First-principles data

## SnGeSiN<sub>4</sub> (space group Cc), In incorporated on the Sn sublattice, 1 out of 4
GGA-PBEsol results
substitution energy: 1.42 eV

## gallium aluminum sulfide GaAlS<sub>3</sub> (space group C2/m)
GGA-PBE results
remark: without LO-TO splitting
top zone-centre optical mode: 398 1/cm

## copper selenide CuSe, (110)-oriented film, thickness ≈ 8 Å, Te substituted for the outermost Se
GGA-PBEsol results
E<sub>vac</sub> − E<sub>F</sub>: 5.04 eV

## lanthanum iron oxide La<sub>3</sub>FeO<sub>6</sub> (space group R3)
GGA-PBEsol results
highest spin moment of any atom: 3.959 μB